GFN1-xTB (tight binding) run on CSi7 (R3), (0001) biaxial strain, ε∥ = +1.6%, ε⊥ = 0 finished: D(E) averaged from about 0.2 eV below to about 0.2 eV above EF = 0.113 states/eV per atom, strain energy per atom = 5.208 meV atom⁻¹, average in-plane stress (σxx + σyy)/2 (tensile > 0) = 2.882 GPa
rev-vdW-DF2 run on CoAuGeSi (Pmn21), -2.4% biaxial strain in the (010) plane finished: D(E) averaged from about 0.2 eV below to about 0.2 eV above EF = 0.366 states/eV per atom
LAK run on Au4AgPdSn2 (R3m) finished: D(E) averaged from about 0.2 eV below to about 0.2 eV above EF = 0.272 states/eV per atom
DFT-LDA run on TaPtSe4 (P2/m), external pressure of 3 GPa finished: D(E) averaged from about 0.2 eV below to about 0.2 eV above EF = 0.585 states/eV per atom
DFT (PBEsol) run on full-Heusler MnNi2Ge, uniaxial strain ∥ [001]: +3%, transverse dimensions constant finished: D(E) averaged from about 0.2 eV below to about 0.2 eV above EF = 0.665 states/eV per atom, mean carrier speed at the Fermi energy = 4.027 10⁵ m/s, electron spin polarization in an energy window around EF = -24.32 %, largest atomic spin magnetic moment = 3.317 μB, strain energy per atom = 4.995 meV atom⁻¹, uniaxial tensile stress (negative in compression) = 5.055 GPa
DFT-LDA run on L12 YAl3 (Pm-3m) finished: D(E) averaged from about 0.2 eV below to about 0.2 eV above EF = 0.303 states/eV per atom, mean carrier speed at the Fermi energy = 7.990 10⁵ m/s
PBE+D3(BJ) run on MoReSe4 (P-6m2) finished: D(E) averaged from about 0.2 eV below to about 0.2 eV above EF = 0.552 states/eV per atom
AM05 run on Au3Sb2Sn (Cmmm) finished: D(E) averaged from about 0.2 eV below to about 0.2 eV above EF = 0.478 states/eV per atom
DFT (PBEsol) run on K2NiF4-type SRO214 finished: D(E) averaged from about 0.2 eV below to about 0.2 eV above EF = 0.492 states/eV per atom, electron spin polarization in an energy window around EF = 7.33 %, largest atomic spin magnetic moment = 0.117 μB
DFT (PBE) run on LaNbSe4 (P-4m2), on the lattice of YNbSe4 (remark: doubtful) finished: D(E) averaged from about 0.2 eV below to about 0.2 eV above EF = 0.299 states/eV per atom
r2SCAN meta-GGA run on NbWS4, 2D form, biaxial in-plane strain ε = +3% finished: D(E) averaged from about 0.2 eV below to about 0.2 eV above EF = 0.354 states/eV per atom, strain energy per atom = 27.72 meV atom⁻¹, mean normal membrane stress (tension positive) = 4.546 N/m
revTPSS run on CdNi2Si (P63/mmc) finished: D(E) averaged from about 0.2 eV below to about 0.2 eV above EF = 0.481 states/eV per atom
DFT (PBE) run on body-centered cubic elemental gallium (Im-3m) finished: D(E) averaged from about 0.2 eV below to about 0.2 eV above EF = 0.404 states/eV per atom, mean carrier speed at the Fermi energy = 16.32 10⁵ m/s
SCAN run on HfTiC2 (R-3m) finished: D(E) averaged from about 0.2 eV below to about 0.2 eV above EF = 0.129 states/eV per atom
DFT (PBEsol) run on NbWAsP3 (Cm), external pressure of 4 GPa finished: D(E) averaged from about 0.2 eV below to about 0.2 eV above EF = 0.387 states/eV per atom
DFT (PBE) run on MgFeO3 (R-3), biaxial ε∥ = +2%, (0001) plane (remark: doubtful: the average over energy may be far from the value at the Fermi level itself, and can even change the other way) finished: D(E) averaged from about 0.2 eV below to about 0.2 eV above EF = 0.595 states/eV per atom
r²SCAN+rVV10 run on SrCd2Ge2 (I4/mmm) finished: D(E) averaged from about 0.2 eV below to about 0.2 eV above EF = 0.373 states/eV per atom
DFT-LDA run on Mg3Sb (Pm-3m) finished: D(E) averaged from about 0.2 eV below to about 0.2 eV above EF = 0.391 states/eV per atom, modulus of rigidity (Hill average) = 19.59 GPa, E_VRH = 51.65 GPa, single-crystal elastic constant C11 = 68.16 GPa, single-crystal elastic constant C12 = 37.05 GPa, single-crystal elastic constant C44 = 22.85 GPa
DFT (PBE) run on SmKO2 (P63/mmc) finished: D(E) averaged from about 0.2 eV below to about 0.2 eV above EF = 1.297 states/eV per atom, electron spin polarization in an energy window around EF = 94.62 %, largest atomic spin magnetic moment = 5.048 μB
DFT (PBE) run on simple cubic elemental bismuth (Pm-3m), external pressure of 3 GPa finished: D(E) averaged from about 0.2 eV below to about 0.2 eV above EF = 0.546 states/eV per atom, mean carrier speed at the Fermi energy = 17.11 10⁵ m/s
r2SCAN meta-GGA run on Ni2BiBr (P-6m2), external pressure of 10 GPa finished: D(E) averaged from about 0.2 eV below to about 0.2 eV above EF = 0.363 states/eV per atom, mean carrier speed at the Fermi energy = 5.338 10⁵ m/s
DFT (PBEsol) run on HfTi2CN2 (P3m1) finished: D(E) averaged from about 0.2 eV below to about 0.2 eV above EF = 0.355 states/eV per atom, polarization-averaged intraband plasma energy = 5.882 eV, intraband plasma frequency ωp (E ∥ ab) = 6.059 eV, unscreened plasma frequency along c = 5.510 eV, (ρλ)_avg over directions = 9.190 10⁻¹⁶ Ω m², product of resistivity and electron mean free path in the ab plane = 8.603 10⁻¹⁶ Ω m²
revPBE run on InGa3N3As (P3m1) finished: D(E) averaged from about 0.2 eV below to about 0.2 eV above EF = 0.109 states/eV per atom
r²SCAN+rVV10 run on cubic lanthanum titanium trioxide (Pm-3m), biaxial ε∥ = -2.4%, (001) plane finished: D(E) averaged from about 0.2 eV below to about 0.2 eV above EF = 0.378 states/eV per atom, average in-plane stress (σxx + σyy)/2 (tensile > 0) = -10.17 GPa